Calculations on AlCo4W(10-10) surface (P-3m1) (d_slab = 8.0 Å) with WC yield a density of states within about 0.2 eV of the Fermi level of 1.431 states/eV per atom, a spin polarisation near the Fermi level of -38.67 % and a largest spin moment on one atom of 1.513 μB.